Simulation summary

tetragonal Ni-Au compound Ni5Au3 (I4/mmm)
functional: EAM (force field)
second-order elastic constant C44: 66.76 GPa